Crystal & Space group & Theory & N(E$_{F}$) [per eV per atom] \\
\hline
Al3 La2 Pd4 & Cmce & r²SCAN & 0.63 \\
Al1 Cr1 Ir2 & P4/mmm & r²SCAN & 0.32 \\
As2 Co2 Sc1 & P4/nmm & r²SCAN & 0.49 \\
Ag1 Cr4 Cu1 Se8 & F$\bar{4}$3m & r²SCAN & 0.37 \\
Ca1 In2 Sc1 & P4/mmm & r²SCAN & 0.49 \\
Ti4Rh15Sn & P4/mmm & r²SCAN & 0.85 \\
Ga1 In3 La3 & C2/m & r²SCAN & 0.69 \\
In4 Ni1 Ru1 Sr2 & Amm2 & r²SCAN & 0.59 \\
As1 Au3 Mg4 & R$\bar{3}$m & r²SCAN & 0.28 \\
O1 Pt2 Zr4 & I4/mmm & r²SCAN & 0.37 \\
Fe1 Ge3 Pr1 & I4mm & r²SCAN & 0.30 \\
Au2 C1 N1 V6 & P4/mmm & r²SCAN & 0.42 \\